DFT results

Mg6ZnCoO8 (space group P4/mmm) by DFT (r2SCAN) → min. magnon speed 0.92 km s⁻¹
LuCoH3 (space group Cmcm) by DFT (r2SCAN) → min. magnon speed 9.1 km s⁻¹